ZrSi2CGe2 in Imm2, +3% biaxial strain in the (100) plane, other dimensions held by r2SCAN (remark: without LO-TO splitting) -> highest-frequency Γ mode without LO–TO splitting 778 cm-1
ZrSe2Cl2 in P-1 by r²SCAN+D3(BJ) (remark: without LO-TO splitting) -> highest-frequency Γ mode without LO–TO splitting 328 cm-1